Calculated properties

HSE gives the Si$_\text{Hf}$-Cu$_\text{i}$ complex in monoclinic HfO$_{2}$ (space group P2$_{1}$/c, No. 14) (charge 0, spin 1/2, about C1 symmetry, nucleus: Cu with 5 O at 2.02 to 2.23 Å, 1 Si at 2.16 Å and 2 Hf at 2.71 to 2.81 Å, part of the defect and with the most spin) (remark: transition-metal guests' couplings missed their lab check; much of the isotropic part may be the PAW potential's error; the orbital term is left out, and may be large) an isotropic ⁶³Cu hyperfine coupling a of 422 MHz.

PBEsol on HSE06 geometries predicts that Cu$_\text{Hf}$ in zircon-type HfSiO$_{4}$ (charge -1, spin 1, about C2v symmetry, nucleus: Cu with 6 O at 1.99 to 2.18 Å, part of the defect and with the most spin) (remark: transition-metal guests' couplings missed their lab check; much of the isotropic part may be the PAW potential's error; the orbital term is left out, and may be large) has an isotropic ⁶³Cu hyperfine coupling a of -158 MHz.

PBEsol on HSE06 geometries gives Cu$_\text{Ge}$ in diamond-cubic Ge (space group Fd$\bar{3}$m, No. 227) (at the measured lattice, charge -1, spin 1, about C3v symmetry, nucleus: Cu with 4 Ge at 2.31 to 2.35 Å, part of the defect and with the most spin) (remark: transition-metal guests' couplings missed their lab check; the ground state is unsure; probably depends on the cell's size; sensitive to the k-mesh; much of the isotropic part may be the PAW potential's error; rough, as it's sensitive to the k-mesh; the orbital term is left out, and may be large) an isotropic ⁶³Cu hyperfine coupling a of -9.06 MHz.

PBEsol on HSE06 geometries gives the Cu$_\text{Zn}$-N$_\text{O}$ complex in B4 ZnO (charge -1, spin 1/2, about C3v symmetry, nucleus: Cu with 1 N at 1.87 Å and 3 O at 2.04 Å, part of the defect and with the most spin) (remark: transition-metal guests' couplings missed their lab check; much of the isotropic part may be the PAW potential's error; the orbital term is left out, and may be large) an isotropic ⁶³Cu hyperfine coupling a of 104 MHz.

r2SCAN on HSE06 geometries predicts that Cu$_\text{La}$ in hexagonal La$_{2}$O$_{3}$ (space group P$\bar{3}$m1, No. 164) (charge +2, spin 1, about C1 symmetry, nucleus: Cu with 4 O at 1.84 to 1.88 Å and 2 La at 3.21 to 3.22 Å, part of the defect, 3.66 Å from the atom with the most spin) (remark: transition-metal guests' couplings missed their lab check; a lower, rearranged state exists) has an isotropic ⁶³Cu hyperfine coupling a of -0.85 MHz and an axial ⁶³Cu hyperfine coupling b (A∥ = a + 2b) of 1.10 MHz.